DFT results

In4Ga2P3As3 in P1, neutral As-on-Ga antisite (next to 1 As and 3 P), 24-atom cell, from the pure elements; SevenNet-l3i5+D3(BJ) (machine-learned potential); E_form: 1.6 eV
Li15ZnSi8 in R3m, rhombohedral; DFT (PBEsol); near-Fermi-level density of states (DOS, window half-width ≈ 0.4 eV): 0.194 states/eV per atom